## WNb3S8 (P-6m2, No. 187), -1% (0001) biaxial strain
PBE+D3(BJ) results
cell parameter a: 3.230 angstrom
unit cell dimension c: 23.97 angstrom
crystal density: 5.513 g/cm^3
average nearest-neighbour interatomic distance: 2.443 angstrom
min. S–1NN distance: 2.422 angstrom
longest S bond length in the first coordination shell: 2.452 angstrom

## MnCoFe6 (Pmm2), at 16 GPa
PBE results
volume: 9.7 Å³/atom

## CaZnSeTe (R3m, No. 160), at 6 GPa
PBEsol results
calculated lowest direct bandgap: 1.453 eV

## Y2CoAl8 (P4/mmm)
PBE results
crystal density: 3.783 g/cm^3
average nearest-neighbour interatomic distance: 2.750 angstrom
cell parameter a: 4.216 angstrom
unit cell dimension c: 11.18 angstrom
average distance from the Al site to the atoms in its nearest-neighbour shell: 2.905 angstrom

## InNbS4 (Cmmm, No. 65)
PBE0 results
calculated energy band gap: 0.44 eV

## RbMnAlF6 (Imma, No. 74)
PBE+U results
maximum local spin moment: 4.680 μB

## ScPb2TaO6 (Amm2), -1% uniaxial strain along [001]
PBEsol results
cell parameter a: 8.107 angstrom
b lattice parameter: 5.773 angstrom
unit cell dimension c: 5.780 angstrom
crystal density: 9.040 g/cm^3
average nearest-neighbour interatomic distance: 2.041 angstrom
min. Ta–1NN distance: 1.896 angstrom

## rock-salt AlN
CHGNet 0.3.0 (machine-learned potential) results
longitudinal acoustic velocity (polycrystalline average): 9.899 km/s
transverse wave speed cT in a polycrystalline solid: 5.789 km/s
Debye characteristic temperature from elastic data: 940.4 K
expt.: AlN (P63mc): Debye temperature 1150 K (298 K); AlN (wurtzite, P63mc): longitudinal speed of sound 11354 m/s, transverse speed of sound 6333 m/s

## bcc Co
PBEsol results
magnetization M: 1.77 μB per atom
expt.: saturation moment per atom 1.41 μB (bcc)

## TiNbCo4 (F-43m, No. 216)
LDA results
density of electronic states g(E) within roughly 0.2 eV on either side of the Fermi level: 1.599 states/eV per atom
maximum local spin moment: 0.001 μB

## LiAlSi (P4/nmm, No. 129)
SevenNet-l3i5 (machine-learned potential) results
bulk modulus K: 35 GPa

## O3-NaCoO2, ε_[1-100] = +3%, uniaxial
PET-MAD-S 1.6+D3(BJ) (machine-learned potential) results
strain energy Es: 7.241 meV/atom
uniaxial tensile stress (negative in compression): 8.591 GPa